* Al2TeSe in R3m: PBE+D3 hole eff. mass (directional harmonic avg.) 0.355 m_0, Voigt–Reuss–Hill shear modulus 16.26 GPa, polycrystalline Young's modulus (Hill) 41.04 GPa, elastic stiffness c11 80.27 GPa, elastic stiffness c12 20.88 GPa
* rock-salt carborundum in Fm$\bar{3}$m, cubic: DFT (PBEsol) ρ$_{calc}$ 4.048 g/cm3, average nearest-neighbor distance ⟨d$_{NN}$⟩ 2.018 Å, unit cell dimension a 4.037 Å, d$_{min}$(Si–any atom) 2.018 Å [experiment: SiC (α, P63mc): density = 3220 kg/m³ (298 K)]